1. an isolated pair of neutral Be and In atoms, lowest electronic state found, spin-unrestricted: scalar-relativistic r2SCAN ⟨S²⟩ value at R = 1.5 Å 3.76, ⟨S²⟩ value at R = 1.6 Å 3.76, ⟨S²⟩ value at R = 1.8 Å 3.76, ⟨S²⟩ value at R = 2 Å 0.97, ⟨S²⟩ value at R = 2.2 Å 0.95, ⟨S²⟩ value at R = 2.4 Å 0.92
2. non-crystalline InGaZnO4, O atom (bonded to 2 In, 1 Ga and 1 Zn; 2.63 Å from the defect) at interstitial H (charge -1; as H on metal; nearest metals In at 2.1 Å, In at 2.1 Å, Zn at 2.7 Å, Ga at 2.7 Å and In at 2.7 Å): LAK on r2SCAN geometries (remark: such values missed their lab check; a learned potential made the glass; usually not the lowest form at this charge) ¹⁷O NMR quadrupolar coupling parameter C_Q 4.17 MHz
3. single-silanol-terminated (101) surface of α-cristobalite SiO2 with a hydroxyl density of 4.9 nm⁻², etch step (*O)3SiF + PF3(g) → (*O)2SiF2 + *OPF2 (PF3 breaking the Si-O back bond), periodic slab with a lateral area of 1.63 nm²: r2SCAN+rVV10 zero-point energy term ΔZPE in the reaction barrier from the adsorbed state -0.02 eV, zero-point energy difference, transition state minus isolated reactants 0.00 eV, ZPE correction to the reactant adsorption energy 0.02 eV, ZPE correction to the reaction energy (separated reactants → product) 0.04 eV
4. Cl-substituted beta-Ga2O3 (C2/m, O-site fraction 1.67%, dopant concentration 9.5×10²⁰ cm⁻³), periodic array of neutral dopants, site beside 3 Ga (1 of them tetrahedral), at the undoped r2SCAN lattice, no spin-orbit coupling: TASK on r2SCAN geometries (remark: not checked against measurements) Fermi energy E_F above the conduction-band minimum (CBM) 0.966 eV
5. Cu in Fm-3m, Si-F complex formed by replacing two Cu atoms with one Si and one F, 108-site supercell, 3.97 Å apart, on lattice sites 3.57 Å apart, sharing no host neighbours: PBEsol on rescaled r2SCAN geometries (remark: the same calculation in r2SCAN missed its lab check on indium's pairs in Cu and Ag) E_bind (> 0 attractive, < 0 repulsive) 0.096 eV
6. TiSi2 in Fddd, B migration by the interstitial mechanism, with a the shortest axis and c the longest, in the fastest direction, along [010], under 1 bar each of B2H6 and H2, as if the solution stayed dilute and no compound formed: r2SCAN + harmonic transition-state theory (remark: not checked against measurements; beyond the dilute limit, so only a formal value) log₁₀[Φ/(atoms m⁻¹ s⁻¹)] at 400 °C 11.2, log₁₀[Φ/(atoms m⁻¹ s⁻¹)] at 800 °C 17.6
7. SiH2(NHtBu)2 adsorbed on bare AlN(10-10), associative (non-dissociative) adsorption at 0.59 nm⁻²: r2SCAN+rVV10 (remark: partly dissociated, with a bond stretched by over 18%) E_def,surf 1.04 eV, adsorbate deformation energy 5.03 eV, adsorbate-slab interaction energy, excluding deformation energies -10.61 eV, E_ads,nl (nonlocal dispersion part of the adsorption energy) -0.80 eV
8. Ir thermal ALD (Ir(EtCp)(COD)/purge/H2O/purge) on Ir(111), doses: 10 Pa for 2 s then 100 Pa for 10 s, with 5 s purges, cod: 1,5-cyclooctadiene: a mean-field microkinetic model on r2SCAN+rVV10//rev-vdW-DF2 (worse than guessing on published processes) (remark: this model missed its lab check; the model has no sink for the precursor's carbon, so any that stays limits growth; no growth of Ir, with solid C favoured; that may be false, as this functional puts deposition too far uphill) net number of Ir atoms deposited per unit area per cycle at 100 °C 0.00 atoms/nm², net number of Ir atoms deposited per unit area per cycle at 200 °C 0.00 atoms/nm², net number of Ir atoms deposited per unit area per cycle at 300 °C 0.00 atoms/nm², net number of Ir atoms deposited per unit area per cycle at 400 °C 0.00 atoms/nm²
9. amorphous indium-zinc oxide (2:1 In:Zn), O atom (bonded to 2 In and 2 Zn; 2.80 Å from the defect) at an O vacancy (charge 0; the missing O was bonded to 2 In and 2 Zn; nearest metals In at 1.7 Å, Zn at 2.2 Å, In at 2.4 Å, Zn at 2.6 Å and Zn at 3.3 Å): HSE06 on r2SCAN geometries (remark: such values missed their lab check; a learned potential made the glass) ¹⁷O NMR quadrupolar coupling parameter C_Q -2.73 MHz
10. first transition state (TS1) along the pathway by which HCl breaks the Si–O bond of Si(OH)F2-OSiH3 (a cluster representing SiO2) in water, 3 further explicit waters, etchant at 1 mol/L, its parts already together, associative path; at this point: Si-Cl forms: ωB97M-V/SMD//B3LYP-D4 WBI(Si–O_leaving) 0.71, IAO partial charge of the central Si 1.94 e, charge of the departing O atom in the intrinsic atomic orbital basis -1.01 e, Wiberg bond index of the forming Si–Cl bond 0.35
11. gas-phase reaction Ta(NtBu)(OMe)3 → Ta(NtBu)(OMe)2 + OMe: a collision-limit estimate on PBE0-D3(BJ) (remark: not checked against measurements) upper bound on log10(k∞/s⁻¹) at 200 °C -29.2, upper bound on log10(k∞/s⁻¹) at 300 °C -20.4, upper bound on log10(k∞/s⁻¹) at 400 °C -14.3
12. interstitial H in a stack of amorphous HfO2 between Pt(111) electrodes, 3.0 Å inside the electrode from interface 1, 9.9×10¹³ per cm²: r²SCAN (remark: one site in one model) length of the shortest bond formed by the H atom, with Pt 1.8 Å, atoms-in-molecules (AIM) net charge on the hydrogen atom -0.05 e